WC predicts that TiTaAl6 (C2/m) (+2% biaxial strain in the (001) plane) has a density of states within about 0.2 eV of the Fermi level of 0.298 states/eV per atom.
PET-MAD-S 1.6 (machine-learned potential) predicts that SnTiSrBaO$_6$ (Pmmm) ((100)-plane biaxial strain: -1.2%) has an energy relative to the unstrained cell of 4.331 meV/atom and a mean in-plane stress, positive in tension of -4.540 GPa.
PBEsol gives FeCo (Cmmm) (remark: doubtful) a density of states within about 0.2 eV of the Fermi level of 0.907 states/eV per atom and a mean Fermi velocity of 3.456 10⁵ m/s.
PBEsol predicts that ScSbGe$_2$Te$_2$ (P4mm) ((001)-plane biaxial strain: -0.5%) (remark: doubtful) has a density of states within about 0.2 eV of the Fermi level of 0.475 states/eV per atom.